crystal & space group & theory & remark & formation energy per atom [eV atom⁻¹] \\
\hline
intermetallic Fe$_{3}$GaSn$_{2}$ & P6/mmm, #191 & LAK & doubtful: it includes the strain energy of another functional's geometry & 0.2 \\
Ra$_{4}$TeSeF$_{4}$ & Cmmm, #65 & DFT (r2SCAN) & - & -3.3 \\
intermetallic La$_{3}$Zn$_{2}$Ga & P4/mmm, #123 & hybrid DFT (HSE06) & - & -0.4 \\
intermetallic TaAu & Cmcm, #63 & PET-OMat-S (machine-learned potential) & - & 0.0 \\
intermetallic WRu$_{2}$Ir & P4/mmm, #123 & RPA@r2SCAN & - & -0.2 \\
K2Rb2SeTe & R3m & RPA@r2SCAN & - & -1.2 \\
CaCo2GeP & I4mm & MACE-MPA-0 (machine-learned potential) & - & -0.7 \\
Sn$_{2}$Pb$_{3}$S$_{2}$Te$_{3}$ & Cm, #8 & PET-MAD-S 1.6 (machine-learned potential) & - & -0.5 \\
Mg$_{2}$HfZrN$_{4}$ (magnesium hafnium zirconium nitride) & P2/m, #10 & DFT (r2SCAN) & - & -1.7 \\
Sr$_{3}$CaSiGeO$_{8}$ & C2, #5 & DFT (r2SCAN) & - & -3.0 \\
Sn$_{5}$Ge$_{4}$Si & I$\bar{4}$, #82 & MACE-MPA-0 (machine-learned potential) & - & 0.0 \\
Mg$_{2}$HgZn$_{3}$Te$_{6}$ (magnesium mercury zinc telluride) & P3m1, #156 & MS0 & doubtful: it includes the strain energy of another functional's geometry & -0.6 \\
HfZrSe10 & Amm2 & r2SCAN+D3(BJ) & - & -0.8 \\
intermetallic BaPtZnAl$_{2}$ & I4mm, #107 & AM05+SOC & doubtful: it includes the strain energy of another functional's geometry & -0.5 \\
BaCa2Zn3O3S3 & R3 & RPA@r2SCAN & - & -2.1 \\
intermetallic W$_{2}$Re & Cmmm, #65 & vdW-DF-cx & doubtful: it includes the strain energy of another functional's geometry & 0.1 \\